Computed values

Q: What does r²SCAN+rVV10 give for a surface Zr atom (bonded to 6 O and H; 1.4 Å below the adsorbate-free surface's top heavy atom) beside intact adsorbed SiH2(NHtBu)2 on bare monoclinic-phase ZrO2 (-111) substrate (areal coverage of 0.75 per square nanometer)?
A: The shortest Zr–O bond length is 2.04 Å, the maximum Zr–O bond length is 2.22 Å and the zirconium–hydrogen bond length is 2.09 Å.